{"compound": "unsupported ultrathin film of rutile-phase SnO2 (P42/mnm) consisting of 6 cation planes parallel to (100)", "system": "at -2% biaxial strain, bare", "method": "one-shot HSE06 on r²SCAN+rVV10 orbitals and geometries", "remark": "not checked against measurements; a one-shot gap may be too wide; the k-mesh can miss a band edge", "E_ea averaged over the two sides [eV]": 6.03, "calculated band gap (counting any surface states) [eV]": 3.31}
{"compound": "isolated slab with 6 metal-atom layers built from bulk P21/c HfO2 in the (100) orientation", "system": "with 2 NH3 taken up on each face per 27 Å² cell", "method": "r²SCAN+rVV10", "remark": "not checked against measurements; sensitive to the arrangement of H; the k-mesh can miss a band edge", "average bulk-based EA of the two surfaces [eV]": -0.11}
{"compound": "freestanding ZrO2 membrane with (101) faces and 5 cation layers, derived from the tetragonal P42/nmc polymorph", "system": "indexed on a 3.6 × 3.6 × 5.2 Å cell, in-plane lattice relaxed, with areas as cut, bare", "method": "one-shot HSE06 on r²SCAN+rVV10 orbitals and geometries", "remark": "not checked against measurements; the k-mesh can miss a band edge", "average bulk-based EA of the two surfaces [eV]": 2.65}
{"compound": "a free-standing (100) film of 6 cation layers cut from monoclinic (P21/c) Hf0.5Zr0.5O2", "system": "Hf and Zr in alternate planes, at -1.5% biaxial strain, bare", "method": "one-shot HSE06 on r²SCAN+rVV10 orbitals and geometries", "remark": "not checked against measurements; the k-mesh can miss a band edge", "average bulk-based EA of the two surfaces [eV]": 2.93}
{"compound": "freestanding (010)-oriented brookite (Pbca) TiO2 film 6 cation layers thick", "system": "indexed on a 9.2 × 5.4 × 5.1 Å cell, bare", "method": "one-shot HSE06 on r²SCAN+rVV10 orbitals and geometries", "remark": "not checked against measurements; one-shot gaps come out too wide in this compound; the k-mesh can miss a band edge", "average bulk-based EA of the two surfaces [eV]": 3.90}
{"compound": "a free-standing (11-20) film of 6 cation layers cut from α (corundum, R-3c) Ga2O3", "system": "indexed on a 5.0 × 5.0 × 13.4 Å cell, with 2 H2O taken up on each face per 39 Å² cell", "method": "one-shot HSE06 on r²SCAN+rVV10 orbitals and geometries", "remark": "not checked against measurements; sensitive to the arrangement of H; the k-mesh can miss a band edge", "average bulk-based EA of the two surfaces [eV]": 2.80}
{"compound": "substrate-free alpha-Al2O3 film (R-3c corundum) with (01-12) orientation and 3 layers of cations", "system": "indexed on a 4.8 × 4.8 × 13.0 Å cell, bare", "method": "one-shot HSE06 on r²SCAN+rVV10 orbitals and geometries", "remark": "not checked against measurements; the k-mesh can miss a band edge", "χ (from bulk CBM, face with higher E_vac) [eV]": 1.64, "electron affinity from the bulk CBM at the surface with the lower vacuum level [eV]": -0.23}
{"compound": "10-cation-layer free-standing (11-20) slab of hexagonal wurtzite GaN (P63mc)", "system": "at -2% biaxial strain, bare", "method": "one-shot HSE06 on r²SCAN+rVV10 orbitals and geometries", "remark": "not checked against measurements; the k-mesh can miss a band edge", "average bulk-based EA of the two surfaces [eV]": 3.21}
{"compound": "7-cation-layer free-standing (11-20) slab of hexagonal wurtzite AlN (P63mc)", "system": "bare", "method": "r²SCAN+rVV10", "remark": "not checked against measurements; the k-mesh can miss a band edge", "average bulk-based EA of the two surfaces [eV]": 1.35}